| crystal | space group | case | method | remark | result |
|---|---|---|---|---|---|
| hydroxylated bixbyite In2O3(111), with 3.4 bridging OH per nm² | - | C atom (in C12H33HfN4; bonded to 3 H and N; C-N 1.48 Å) of reacted Hf(NEtMe)4 (turned into C12H33HfN4 (with H from the slab, on O)), coverage 0.56 per nm² | HSE06 ΔSCF on r²SCAN+rVV10 geometries | not checked against measurements; other products may be lower | C 1s binding-energy shift relative to gas-phase Hf(NEtMe)4 (C bonded to 3 H and N), averaged over 4 atoms of this kind -0.16 eV |
| VN | P-6m2 | Fe migration by the vacancy mechanism, on N's site, paired with a vacancy of N | r2SCAN meta-GGA | not checked against measurements; an upper bound; activation energies built on it missed their lab check | migration energy in the (001) plane 3.57 eV; upper bound on the migration barrier for three-dimensional diffusion 4.38 eV; highest transition-state energy among the impurity hops, referenced to the ground-state impurity–vacancy complex 3.16 eV |
| CoCp2 adsorbed on bare θ-TaN(0001), ending in Ta | - | coverage 1.12 per nm², intact | vdW-DF2 | partly dissociated, with a bond stretched by over 18%; the surface is metastable, as it has a lower form | closest bonding distance of adsorbate Co to surface Ta 2.50 Å |
| gallium monophosphide (GaP) | - | platinum dopant on a gallium site | DD-RSH-CAM | - | zero-phonon line energy E<sub>ZPL</sub> for capture of an electron by the defect with charge 0 1.43 eV; d<sub>FC</sub> (electron capture, initial charge state 0) 0.15 eV; mean phonon energy ħω for electron capture at q = 0 36 meV; lower limit on the Huang–Rhys factor for electron capture by a center of charge 0 4.2; classical electron capture barrier for charge state 0 2.67 eV; PL peak position for radiative electron capture by the 0 charge state 1.28 eV |
| bare 4H-SiC(11-20) | - | surface C atom (bonded to H and 3 Si; level with the adsorbate-free surface's top heavy atom) beside reacted HF (split into F (on Si) and H (on C)), 0.93 nm⁻² coverage | r²SCAN ΔSCF on r²SCAN+rVV10 geometries | other products may be lower | C 1s binding energy (referenced to the vacuum level of the adsorbate-free surface, calibrated to one measured line) 288.59 eV; C 1s binding energy shift relative to the substrate peak 0.78 eV; C 1s initial-state shift vs. the substrate line 0.36 eV; relaxation contribution to the C 1s chemical shift with respect to the substrate peak 0.42 eV |
| zirconium boride (ZrB<sub>2</sub>) | P6/mmm, No. 191 | diffusion of interstitial fluorine, easiest diffusion direction, lying in (001) | r²SCAN+rVV10 + harmonic transition-state theory on rescaled r²SCAN geometries and vibrations | not checked against measurements; most of the impurity would be trapped at vacancies, so a measured diffusivity would be lower | log10 of the diffusion coefficient in m²/s at 100 °C -24.3; log10 of the diffusion coefficient in m²/s at 400 °C -16.3; log10 of the diffusion coefficient in m²/s at 800 °C -12.6; activation energy for diffusion from the Arrhenius slope at 400 °C 1.34 eV; log10 of the diffusion pre-exponential factor D<sub>0</sub> (m²/s) at 400 °C -6.3 |
| β-Si<sub>3</sub>N<sub>4</sub>(10-10) (NH<sub>2</sub>: 4.5 nm⁻², NH: 4.5 nm⁻²) | - | band of the antisymmetric C-H stretch of CH3 bonded to N (the highest in wavenumber of 3 such; 5 modes per cell) at the reacting site after the step N-H* + Hf(NMe2)4 → N-Hf(NMe2)3* + HNMe2, supercell cross-section 1.3 nm² | r²SCAN+rVV10 | such values missed their lab check in r2SCAN+rVV10; the product may have lower forms | intensity-weighted harmonic frequency ΣI_iω_i/ΣI_i 3049 1/cm; Morse estimate of the anharmonic vibrational wave number 2915 1/cm; harmonic band position after H → D exchange 2254 1/cm |
| amorphous In-Zn oxide (In:Zn = 1:3) | - | Zn atom (bonded to 4 O; 2.72 Å from the defect) at interstitial H (charge -1; as a hydroxyl; nearest metals In at 2.5 Å, Zn at 2.5 Å, Zn at 2.6 Å, Zn at 2.6 Å and Zn at 2.7 Å) | LAK on r²SCAN geometries | such values missed their lab check; a learned potential made the glass; it may ionize in a larger cell; metals trap two of the electrons, and in HSE06 such forms are almost never as stable as charge +1; includes a lasting rearrangement of the glass | ⁶⁷Zn quadrupolar coupling constant C_Q 20.4 MHz |
| aqueous cleavage of the Si-O bond of Si(OSiH3)2(CH3)-OSiH3 (a cluster model of a low-k organosilicate) by water (helped by acetic acid) | - | with 3 extra explicit water molecules and 1 M etchant, via an associative route | ωB97M-V/SMD//B3LYP-D4 | this method missed its lab check; in ωB97M-V/SMD it lies below a neighboring minimum, so is no barrier from that side | relative Gibbs energy of TS1 (Si-O formation, 25 °C, separated reactants taken as zero) 72.8 kJ/mol |
| hydroxylated (101) face of α-cristobalite SiO<sub>2</sub> with 4.9 OH nm⁻² present as single silanols | - | band of the rock of CH3 bonded to Si (the highest in wavenumber of 3 such; 3 modes per cell) at the reacting site before the step O-SiMe3* + AlCl3 → O-AlCl2* + SiMe3Cl (earlier: SiMe3(NMe2) binds at O-H and loses NMe2 as HNMe2), supercell cross-section 1.6 nm² | DFT (PBEsol) | not checked against measurements | infrared band strength per cell for out-of-plane polarisation 29 km/mol |
| adsorbed SiH<sub>3</sub>SiH<sub>2</sub> on the mixed Co/Si-terminated (100) surface of CoSi with an ethylcyclopentadienyl (EtCp) precoverage of 1.9 per nm² | - | cell cross-section 1.56 nm^2 | optB88-vdW//rev-vdW-DF2 | the same calculation in rev-vdW-DF2 missed its lab check on clean surfaces | formation energy referenced to gas-phase SiH<sub>4</sub> and H<sub>2</sub> -2.17 eV |
| the reaction Al(dmap)I2* → AlI2* + dmap* on Al-terminated NiAl(100) | - | dmap: 1-dimethylamino-2-propoxide | harmonic transition-state theory on optB88-vdW//rev-vdW-DF2 | the same calculation in rev-vdW-DF2 missed its lab check on barriers; an adsorbate has partly split; close to its periodic image, so may depend on the cell's size | lg(k<sub>rev</sub>/s⁻¹) at 300 °C, site-normalised, unit coverages 7.1 |